First-principles data

Crystal  System  Method  Remark  Result
fully H-terminated diamond(111) (1 ML, one H per top-layer C)  etch step (*C)3CH + HCl(g) → (*C)3CCl + H2(g) (HCl replacing H), cell area 0.88 nm²  transition-state theory on HSE06-D3(BJ)//r²SCAN+rVV10 with a CCSD(T) cluster correction  r2SCAN+rVV10 missed its lab check on barriers; the saddle may be that of another motion  log10 of the rate of crossing the barrier in s⁻¹ (from the gas at 1 Torr, per free site, 25 °C) -50.2; log10 of the rate of crossing the barrier in s⁻¹ (from the gas at 1 Torr, per free site, 250 °C) -26.5; log10 of the rate of crossing the barrier in s⁻¹ (from the gas at 1 Torr, per free site, 600 °C) -13.7; log10 of the rate constant of crossing the barrier in s⁻¹ (from the adsorbed state, 25 °C) -44.3; log10 of the rate constant of crossing the barrier in s⁻¹ (from the adsorbed state, 250 °C) -19.9
4H-SiC(000-1), with one H on each top C atom  etch step (*Si)3CH + CH3(g) → (*Si)3C• + CH4(g) (CH3• taking H), 0.98 nm² cell  transition-state theory on RPBE//r²SCAN+rVV10  r2SCAN+rVV10 missed its lab check on barriers; on the hexagonally stacked one of this polytype's two terraces; semilocal DFT tends to lower or remove radicals' barriers  log10 of the rate of crossing the barrier in s⁻¹ (from the gas at 1 Torr, per free site, 25 °C) -2.2; log10 of the rate of crossing the barrier in s⁻¹ (from the gas at 1 Torr, per free site, 250 °C) 0.5; log10 of the rate of crossing the barrier in s⁻¹ (from the gas at 1 Torr, per free site, 600 °C) 2.0